Simulation summary

crystal & space group & system & theory & remark & result \\
\hline
C$_{17}$H$_{13}$F$_3$O$_5$S & P$\bar{1}$, No. 2 & at 2 GPa & TASK & - & computed smallest direct gap 1.997 eV \\
Bi$_2$Sr$_5$OSe & P4/mmm, No. 123 & - & r²SCAN+rVV10 & - & mean atomic volume 31.8 Å^3/atom \\
ZrHfSbP & P$\bar{6}$m2, No. 187 & - & r2SCAN & - & mean atomic volume 20.9 Å^3/atom \\
In$_3$Au$_3$Ni$_3$Pd & P3m1, No. 156 & -0.8% biaxial strain in the (0001) plane & PET-OMat-S (machine-learned potential) & - & mean atomic volume 17.6 Å^3/atom \\
Sn$_3$Ag$_2$Co$_2$ & Amm2, No. 38 & - & PET-OMat-S (machine-learned potential) & - & minimum optical phonon frequency ω$_{min}$ at the Γ point (imaginary modes negative) -50.37 cm^-1 \\
KSbSeTe & R3m & - & B3PW91 & - & computed energy band gap 1.75 eV \\
ZnYbSbF & P4/nmm, No. 129 & - & HSE06 & 4f levels left out & computed energy band gap 1.03 eV \\
ZrHfI$_4$Cl$_2$ & C2, No. 5 & -2% biaxial strain in the (001) plane & rev-vdW-DF2 & doubtful & D(E) averaged from about 0.2 eV below to about 0.2 eV above E$_F$ 0.517 states/eV per atom \\
CrZrSb & Pnma, No. 62 & +0.8% uniaxial strain along [010] & PBEsol+U & - & magnetic moment per atom 0.00 Bohr magnetons per atom \\
Pt$_6$CrZr & P4/mmm, No. 123 & - & PBEsol & - & D(E) averaged from about 0.2 eV below to about 0.2 eV above E$_F$ 0.990 states/eV per atom; electron spin polarization in an energy window around E$_F$ 55.59 %; maximum atom-resolved spin moment 2.914 μ_B; magneto-crystalline anisotropy energy (MAE) per volume (positive values favour an easy axis) 0.289 MJ/m³; m$_L$ (most magnetic element) 0.130 μ_B \\
Cu$_3$Na$_3$As$_2$Se$_2$S$_6$ & P1, No. 1 & on the lattice of Na3Cu3P2Se2S6 & HSE06 & - & computed smallest direct gap 2.055 eV \\
GaFeMnW & P$\bar{4}$2m, No. 111 & - & N12 & - & D(E) averaged from about 0.4 eV below to about 0.4 eV above E$_F$ 0.511 states/eV per atom; ΔE vs. F$\bar{4}$3m order 55.47 meV atom⁻¹ \\